FeCo₉ (space group P-6m2) was studied in PBEsol (remark: doubtful: it includes the strain energy of another functional's geometry), where its formation energy per atom equals 0.0 eV per atom.
Cd₄SSe₂Te (space group Pm) (ε_biax = +2% in the (001) plane, all other strains zero) was studied in r²SCAN (remark: doubtful: two programs disagree under PBEsol), where its strain energy equals 7.001 meV atom⁻¹.
Within PBEsol, WTiN₂ (space group P3m1) (using the WMoN₂ cell parameters) is found to have an electronic density of states at the Fermi level N(E_F) of 0.506 states/eV per atom.
Ga₄P₂AsSb (space group P-42m) was studied in PBE+D3(BJ), where its volume equals 23 Å³ per atom.